{"compound": "Sc substituting for Ti at the 180° domain wall on (100) in tetragonal BaTiO₃", "system": "with a and b clamped to SrTiO3, charge -1, defect at (0.5, 0.5, 0.5) of the non-polar parent's cell, one defect per 65 Å² of wall, wall moving held flat", "method": "PBEsol on r²SCAN+rVV10 geometries", "remark": "not checked against measurements", "clean-wall barrier for an equal wall area [eV]": 0.335}
{"compound": "N in place of O at the 180° domain wall on (010) in polar orthorhombic (Pca21) HfO2", "system": "with the tetragonal pattern reversed and the polar layers in register, which is locally Pbca, at -2% biaxial strain across the polar axis, charge -1, defect at (0.25, 0.75, 0.25) of the non-polar parent's cell, 3-fold O site, one defect per 52 Å² of wall, wall moving with oxygen crossing the cation plane", "method": "HSE06 on r²SCAN+rVV10 geometries", "remark": "not checked against measurements", "clean-wall barrier for an equal wall area [eV]": 0.831}
{"compound": "wurtzite ZnO with Ce replacing Zn at the 180° domain wall on (21-30)", "system": "an IDB* with a kink every 2½ cells, whose step moves those kinks, charge +2, one defect per 89 Å² of wall", "method": "r²SCAN+rVV10", "remark": "not checked against measurements", "clean-wall barrier for an equal wall area [eV]": 0.491}